Calculations on NH3 adsorbed on Si(110)-(1×1)-H with monolayer H termination of the top Si atoms (molecular adsorbate, areal density 0.80 nm⁻²) with rev-vdW-DF2//r²SCAN+rVV10 (remark: not checked against measurements) yield a binding energy to the surface (negative if bound) of -0.15 eV.
With HSE06-D3(BJ)//r²SCAN+rVV10, we obtain for an inhibitor layer of 1,2,4-triazole (bound by triazole + OH* → C2H2N3* + H2O) on amorphous Al2O3 film surface with an areal OH density of 7.2/nm² (1.11 nm² periodic slab model) (remark: r2SCAN+rVV10 missed its lab check on layers' densities and losses; one patch of a glass that a learned potential made; sensitive to the site; some protons have moved; the slab has a lower form) a reaction energy per added molecule from 0 to 0.9 per nm² of -0.68 eV and a reaction energy per added molecule from 0.9 to 1.8 per nm² of -0.60 eV.
Calculations on the splitting of a free HfCl2 molecule into neutral HfCl and Cl fragments with CCSD(T)//ωB97X-D3(BJ) (remark: not checked against measurements; spin-contaminated) yield a bond dissociation energy at 0 K of 5.16 eV.
With PBEsol on r²SCAN geometries, we obtain for [001](110) slip in cubic RhAl (rhodium aluminide) (Pm-3m) (biaxially stretched by 2% in the plane) (remark: not checked against measurements) an unstable stacking fault energy γ_usf with relaxation only normal to the slip plane of 1513 mJ/m².
Calculations on antipolar o-ZrO2 (Pbca) with uncompensated V_O on 1.56% of O sites (Zr32O63 cell at its equilibrium lattice parameters) with HSE06 on r²SCAN+rVV10 geometries (remark: not checked against measurements) yield a calculated electronic band gap (counting any defect levels) of 2.3 eV.
With rev-vdW-DF2 on r²SCAN+rVV10 geometries, we obtain for one Nb atom on free-standing graphene with a divacancy whose 4 rim atoms are replaced by O (remark: not checked against measurements; a trap on the path costs more to leave; leaving the opening costs more) a cross-layer diffusion barrier starting at the landing site of 0.19 eV.
With r²SCAN with a full core hole, we obtain for an O atom (neighbours Zn at 2.06 Å (which has 5 O), In at 2.10 Å (5 O), In at 2.14 Å (6 O), In at 2.30 Å (7 O)) in melt-quenched amorphous InGaZnO4 (quench rate 270 K/ps) (pristine, quenched model 4, 1 eV broadening, energies calibrated against the measured ZnO peak) (remark: such values missed their lab check; a learned potential made the glass) an O K-edge onset energy (σ = 0.25 Mb) of 531.56 eV, a center of mass of the O K-edge XAS spectrum between 528 and 548 eV of 538.44 eV, a position of the 1st of 3 absorption peaks at the O K edge of 533.3 eV, an O K-edge NEXAFS peak energy (2nd peak out of 3) of 536.0 eV and a photon energy at the 3rd of 3 O K-edge absorption maxima of 539.8 eV.
Calculations on Si–N bond cleavage in the silicon oxynitride cluster model Si(OSiH3)(NH2)2-NHSiH3 by HF2⁻ in aqueous solution (3 additional explicit water molecules, 1 M etchant, associative mechanism) with ωB97M-V/SMD//B3LYP-D4 (remark: this method missed its lab check; probably overstates the barrier, as another protonated group would leave first; ωB97M-V's Si-N barriers are far below those from measured etch rates) yield a gas-phase electronic component of the free-energy barrier at 25 °C of 89.0 kJ mol⁻¹, an implicit solvation contribution to the free energy barrier at 25 °C of -5.6 kJ mol⁻¹, a ZPE contribution to ΔG‡ at 25 °C of -2.5 kJ mol⁻¹, a thermal enthalpy component of the free energy barrier at 25 °C of -2.8 kJ mol⁻¹ and an activation entropy term −TΔS‡ at 25 °C of 8.9 kJ mol⁻¹.